Calculated properties

Task: estimate the r²SCAN+SOC result for BaIn2Te3Se in C2.
Answer: conduction-band effective mass 0.30 m₀

Task: estimate the r2SCAN meta-GGA result for MgInAlTe4 in I-4.
Answer: conduction-band effective mass 0.44 m₀

Task: estimate the DFT (PBEsol) result for Au3VS3Se in R3m (remark: doubtful).
Answer: conduction-band effective mass 0.52 m₀

Q: What does AM05 give for Cs2SnH6 in Fm-3m?
A: The conduction-band effective mass is 0.45 m₀.

Q: What does r²SCAN+D3(BJ) give for Cs2CaH2F2 in I4/mmm?
A: The conduction-band effective mass is 0.61 m₀.

Task: estimate the EV93 result for LiRhSe2 in P-3m1 (remark: doubtful).
Answer: conduction-band effective mass 0.33 m₀

Q: What does DFT-LDA give for CsGeFBr2 in P2_1/m?
A: The conduction-band effective mass is 0.62 m₀.

Task: estimate the rVV10 result for SrPb3O4 in Pm.
Answer: conduction-band effective mass 0.30 m₀

Task: estimate the DFT (PBEsol) result for SrCa3S4 in P4/mmm (remark: doubtful).
Answer: conduction-band effective mass 0.40 m₀

Task: estimate the r2SCAN meta-GGA result for Mg2Hg2S2SeTe in Cm.
Answer: conduction-band effective mass 0.13 m₀

Task: estimate the r²SCAN+SOC result for FrRbAg2Te2 in P-3m1.
Answer: conduction-band effective mass 0.10 m₀

Task: estimate the r2SCAN meta-GGA result for BeCd3SeTe3 in Pmm2.
Answer: conduction-band effective mass 0.12 m₀

Task: estimate the r2SCAN meta-GGA result for Li2YBiTe4 in P2/m (remark: doubtful).
Answer: conduction-band effective mass 0.28 m₀

Q: What does N12 give for VPb2I6 in C2/m?
A: The conduction-band effective mass is 1.68 m₀.

Task: estimate the DFT (PBEsol) result for CsCaBN2 in I-4m2.
Answer: conduction-band effective mass 0.49 m₀

Q: What does DFT (PBEsol) give for AgMnAlTe3 in P1?
A: The conduction-band effective mass is 0.83 m₀.